Task: estimate the DFT-PBEsol result for ZrSiTe [P4/nmm].
Answer: phonon-limited resistivity at 300 K along the best direction 16.42 μΩ cm, ratio of the highest to the lowest resistivity by direction 4.31, phonon-limited resistivity at 77 K by Ziman's formula 2.63 μΩ cm, rise of the phonon-limited resistivity with temperature at 300 K 0.388 % per K, Drude lifetime of the electrons at 300 K 49.1 fs and plasma energy in PBEsol 2.12 eV

Task: estimate the r²SCAN+rVV10 result for LiSiBO4 [R-3].
Answer: density 1.67 g/cm³ and cohesive energy 6.01 eV/atom

Task: estimate the r²SCAN+rVV10 result for Sc2ZrReC4 [Immm].
Answer: density 7.34 g/cm³, energy above competing phases 162 meV/atom, cohesive energy 7.20 eV/atom and states at Fermi level 0.29 per eV per atom

Task: estimate the r²SCAN+rVV10 result for BaSn3I8 [R-3m].
Answer: volume 43.1 Å³/atom